First-principles data

Au2 Ba1 Zn3(101) surface in C2/m / DFT-r2SCAN / work function: 3.3 eV
Nb3 W1(111) surface in Fm-3m / DFT-r2SCAN / work function: 3.8 eV
SrNiGe in Pnma, (100) surface, no spin / DFT-r2SCAN / work function: 3.0 eV
ordered Ta0.4Nb0.6(001) surface in I4/mmm / DFT-r2SCAN / work function: 3.6 eV